Calculated properties

With DFT-HSE06, we obtain for the point defect Ti$_{\mathrm{Hf}}$ in o-hafnium dioxide (space group Pca2$_{1}$) (spin-1 center in the -2 charge state, symmetry close to C1) (remark: the electron may be partly the host's own) a net spin on all the Hf atoms of 0.09 electrons, a net spin on all the O atoms of 0.25 electrons and a net spin on all the Ti atoms of 1.66 electrons.